Calculated properties

Formula & Symmetry & Method & Remark & Magnetic moment per atom [μB/atom] \\
\hline
intermetallic KAuGa3 & I4mm & r²SCAN+rVV10 & - & 0.00 \\
mercury indium sulfide (Hg2In2S) & R-3m & r²SCAN+rVV10 & - & 0.00 \\
alpha-quartz-type FePO4 & P3121 & r²SCAN+U & - & 0.00 \\
intermetallic YPdAu & Cmcm & DFT-r2SCAN & - & 0.00 \\
praseodymium palladium sulfide (PrPd3S4) & Pm-3n & DFT-r2SCAN & 4f moments left out & 0.00 \\
strontium vanadium oxide (SrV4O8) & C2/m & r²SCAN+U & the magnetic order is undecided & 0.46 \\
Cs3La3HgCd2Se9 & Cmcm & r²SCAN+rVV10 & - & 0.00 \\
double perovskite InNaCs2F6 & - & DFT-r2SCAN & - & 0.00 \\
CaMn(C3H2O4)2·4H2O & C2/c & r²SCAN+U+rVV10 & the magnetic order is undecided & 0.16 \\
BeTl2SiTe4 & I-42m & DFT-r2SCAN & - & 0.00 \\
TaSiAs & P4/nmm & r²SCAN+rVV10 & - & 0.00 \\
calcium nickel germanide (Ca4Ni4Ge3) & Cmcm & DFT-r2SCAN & - & 0.00 \\
manganese vanadium oxide (Mn2VO5) & C2/c & DFT-HSE06 & - & 0.12 \\
Fe15GaGe4 & P4/mmm & DFT-r2SCAN & - & 1.91 \\
Sc7WB24O48 & P1 & DFT-r2SCAN & the magnetic order is undecided & 0.04 \\
cesium gold chloride (Cs4AuCl3) & Cmmm & r²SCAN+rVV10 & - & 0.00 \\
Y2Co3Ga9 & Cmcm & DFT-r2SCAN & - & 0.00 \\
calcium lanthanum scandium oxide (CaLa8Sc7O24) & P-1 & DFT-PBEsol & - & 0.00 \\
TiCs2As2O8 & Pnma & DFT-r2SCAN & - & 0.00 \\
Sc12Cu11Sr12LiSe36 & Imm2 & DFT-r2SCAN & - & 0.00 \\
Ta2CoAl3 & R-3m & DFT-r2SCAN & - & 0.00 \\
tantalum vanadium oxide (TaVO4) & I41md & DFT-HSE06 & - & 0.33 \\
orthorhombic CdCu2GeS4 & - & r²SCAN+rVV10 & - & 0.00 \\
intermetallic Ti6Al7 & P4/m & DFT-r2SCAN & - & 0.00 \\